According to MACE-MPA-0 (machine-learned potential), Ta3Nb2VN6 (P3) has an atomic volume of 11.1 Å3/atom.
At the PBEsol level, a neutral As-on-P antisite (site 3 of 3) in Ga2AsP (P3m1) (36-atom cell) shows an average displacement of first-nearest-neighbor atoms away from the defect site of 0.064 Å and a largest atomic shift in the host crystal of 0.065 Å.
According to HSE06@PBE, a rutile germanium dioxide(100) slab (P4_2/mnm) (17.7 Å film) has an electron affinity of 6.06 eV.
At the PBE level, the (010) surface of TaNb2CN2 (Imm2) (8.8 Å film) shows a near-Fermi-level density of states (DOS, window half-width ≈ 0.2 eV) of 0.421 states/eV per atom.
At the PBEsol level, Cu3Au-type Rh3Hf shows a near-Fermi-level density of states (DOS, window half-width ≈ 0.4 eV) of 0.916 states/eV per atom.
At the LDA level, a neutral Sn monovacancy (VSn) in rhombohedral ordered Si0.5Ge0.25Sn0.25 (R3m) (52-atom cell) shows a near-Fermi-level density of states (DOS, window half-width ≈ 0.4 eV) of 0.173 states/eV per atom.
As measured, PbSe (Fm-3m) has an electron affinity of 4.2 eV. According to rev-vdW-DF2, a 2D form of orthorhombic PbSe (lead selenide) (Cmcm) (4 layers) has an electron affinity of 3.72 eV.
At the PW91 level, Si incorporated on the Ge sublattice (SiGe) in ilmenite-type zinc metagermanate (R-3) (1 in 8) (remark: doubtful: it includes the strain energy of another functional's geometry) shows an energy of substitution of -3.06 eV.
According to PBE, a 2D form of rhombohedral Hf2N2ClBr (R3m) (1 layer) (remark: doubtful) has an electron affinity of 4.20 eV.
According to r²SCAN, an orthorhombic NiTiGe2(100) slab (Pmn2_1) (5.8 Å film) has a WF of 4.55 eV.
At the PBEsol level, a chalcopyrite silver aluminum telluride(110) slab (13.2 Å film) shows an ionization energy of 5.34 eV.
At the PBE level, the (10-11) facet of hexagonal diamond (carbon) (8.7 Å film, hydrogen-capped) shows a distance between the slab's top and bottom atomic planes, not counting H of 8.621 Å and a shortest distance between non-H atoms of 1.529 Å.
At the PW91 level, a hexagonal H4NF(10-10) slab (3.8 Å film) (remark: doubtful: it includes the strain energy of another functional's geometry) shows a surface energy γ of 0.17 J/m^2.
According to r²SCAN, Co substituting for V in Ti2VN3 (I4/mmm) (1 in 5) has an energy of substitution of 3.02 eV.
According to HSEsol, a sheet of Ge4Se3S has an electron affinity of 3.14 eV.
As measured, SiC (phase not stated) has an ionisation energy of 6.46 eV (p-type; sum of electron affinity and band gap). According to r²SCAN+rVV10, a sheet of SiC (P-6m2) (3 layers) has an ionization energy of 5.32 eV.
At the r²SCAN level, a 2D form of GaAl5Te3Se3 shows a mean nearest-neighbour (NN) spacing of 2.506 Å, a height difference Δz between the highest and lowest atoms of 5.203 Å, a lattice constant a of 6.791 Å, a lattice constant b of 11.78 Å and a mean separation ⟨d⟩ between aluminum and its 4 closest neighbors of 2.563 Å.
According to PBE, a rhombohedral AlBN2(11-20) slab (R3m) (7.2 Å film) has an ionization energy of 4.83 eV.
At the PBE level, the (001) surface of ZrTi4N5 (I4/m) (4.3 Å film) shows a WF of 2.52 eV.
At the LDA level, Cl incorporated on the S sublattice (ClS) in a sheet of SnHfS2Se2 (12.5% Cl) (remark: doubtful) shows a WF of 5.76 eV.
As measured, undoped HgCu2GeS4 (high-temperature orthorhombic, Pmn21) has a band gap of 1.6 eV. At the r²SCAN level, Zn incorporated on the Hg sublattice (ZnHg) in stannite HgCu2GeS4 (1 in 4) shows a theoretical widest band gap in the vicinity of the Fermi level of 0.458 eV and a theoretical HOMO-LUMO energy gap ΔEHL of 0.458 eV.
At the PBE level, the (010) surface of AgCuS2 (P21/c) (4.7 Å film) shows a mean nearest-neighbour (NN) spacing of 2.296 Å, a geometric slab thickness excluding atomic radii of 3.119 Å and a shortest interatomic distance of 2.216 Å.
As measured, the (110) surface of InSb (F-43m) has an electron affinity of 4.59 eV (single crystal, (110) face, photoelectric threshold minus gap). At the PBEsol level, the (110) surface of zinc-blende InSb (F-43m) (4.7 Å film) shows an electron affinity of 3.59 eV.
At the PET-MAD-S 1.6 (machine-learned potential) level, a neutral C vacancy in ZrTaC2 (R-3m) (28-atom cell, from the pure elements) shows a formation energy of 1.22 eV.